Crystal	Symmetry	System	Theory	Remark	Result
W3Te4	No. 148	-	r2SCAN+rVV10	doubtful: it includes the strain energy of another functional's geometry	ΔE_f 0.0 eV/atom
MgPb2I6	C2/m	sheet, 2 layers	HISS+SOC	-	calculated minimum direct band gap 2.868 eV
ordered Sc0.25In0.5Al0.25N	No. 10	N-site S (next to 2 Al, 3 In and 1 Sc), 1 in 16	r2SCAN	-	energy of substitution 1.6 eV
Zr4CN	No. 22	-	SCAN	-	DOS within ~0.4 eV of E_F 0.531 states/eV per atom